DFT results

DFT-HSE06 gives the (100) surface of In3Ga2AsSb4 in Imm2 (4.4 Å film) a calculated band gap of 1.4 eV.

DFT-r2SCAN gives the (11-20) rhombohedral SrPdF6 surface in R-3m (7.3 Å film) a calculated band gap of 2.5 eV.